Calculated properties

## missing oxygen atom near the interface of o-Hf0.5Zr0.5O2(100) on a-Al2O3, 5.1 Å into the amorphous Al2O3 from interface 1, at a site bonded to 3 Al
HSE06 results
remark: one site in one model; a metastable level; this method missed its lab check; includes rebonding
optical (0 → +1) transition level above the o-Hf0.5Zr0.5O2 VBM: 2.55 eV
relaxation energy after the vertical transition from charge 0 to +1: 1.74 eV
configuration-coordinate difference ΔQ between the +1 and 0 charge states: 7.6 amu^½ Å